Formula, Symmetry, Functional, Electronic DOS at the Fermi energy [per eV per atom]
Sc3TaFe8, R3m, r2SCAN meta-GGA, 0.34
As6 Ba1 Pb8, "R-3, rhombohedral", r2SCAN+rVV10, 0.031
Au1 Mo1 Pd2, "R3m, rhombohedral", r2SCAN meta-GGA, 0.79
Al1 Ce5, "P6/mmm, hexagonal", r2SCAN meta-GGA, 1.82
As3 C3 Nb2 Ti4, "C2/c, monoclinic", r2SCAN meta-GGA, 0.39
Sr2NiAuP2, P-6m2, r2SCAN meta-GGA, 0.28
Cu1 Mn5 Se8, "F-43m, cubic", r2SCAN meta-GGA, 0.38
Zr2NiRu, P4/mmm, r2SCAN meta-GGA, 0.51
Co2 Sn1 Y2, "C2/c, monoclinic", r2SCAN meta-GGA, 0.45
Fe3 Nb1 Ta2, "P4/mmm, tetragonal", r2SCAN meta-GGA, 0.67
B2 Ce3 N4, "Immm, orthorhombic", r2SCAN meta-GGA, 0.63
Al5 Au6 Mg1, "Cmmm, orthorhombic", r2SCAN meta-GGA, 0.25
Ag4 Al8 Y1, "I4/mmm, tetragonal", r2SCAN meta-GGA, 0.26
Co1 Ir1 Ni1 V1, "Pmmm, orthorhombic", r2SCAN meta-GGA, 0.46
La2PdAl4Ge2, I4/mmm, r2SCAN meta-GGA, 0.46
As3 Ba6 O2, "I4/mmm, tetragonal", r2SCAN+rVV10, 0.60